Crystal & Space group & Case & Method & Remark & Result \\
\hline
an O vacancy near the interface of amorphous Hf0.5Zr0.5O2 on amorphous SiO2 & - & 5.6 Å into the amorphous Hf0.5Zr0.5O2 from interface 1, at a site bonded to 3 Zr & DFT-HSE06 & one site in one model; not converged with the cell's size; a lower structure may be missing; this method missed its lab check; includes rebonding & optical (vertical) transition level ε_opt(+2→+1) with respect to the valence band maximum of amorphous Hf0.5Zr0.5O2 5.16 eV; reorganisation energy released in charge state +1 after vertical charge transition from +2 1.04 eV; optical (vertical) transition level ε_opt(+1→+2) with respect to the valence band maximum of amorphous Hf0.5Zr0.5O2 2.82 eV; reorganisation energy released in charge state +2 after vertical charge transition from +1 1.29 eV; mass-weighted displacement ΔQ between charge states +2 and +1 3.8 amu^½ Å \\
CoCp(CO)2 adsorbed on Si(100)-(2×1), with one NH2 and one H on each dimer, and every NH2 on the same side of the row & - & coverage 0.85 per nm², intact & r²SCAN+rVV10 & - & net charge of the adsorbed species by Bader partitioning -0.01 e; vacuum level shift ΔE_vac due to adsorption -0.49 eV \\
Al2Ca & Fd-3m & Ca vacancy & DFT-PBEsol & the same calculation in r2SCAN missed its lab check on diffusion in compounds & migration energy 0.66 eV; activation energy for diffusion (formation + migration), stoichiometric crystal at 300 °C 2.34 eV \\
tin substituting for aluminum at the 180-degree domain wall on (11-20) in wurtzite AlN & - & the armchair inversion boundary, charge +1, one defect per 107 Å² of wall, wall moving held flat & r²SCAN on r²SCAN+rVV10 geometries & not checked against measurements & Eb of the pristine domain wall (same wall area) 2.048 eV \\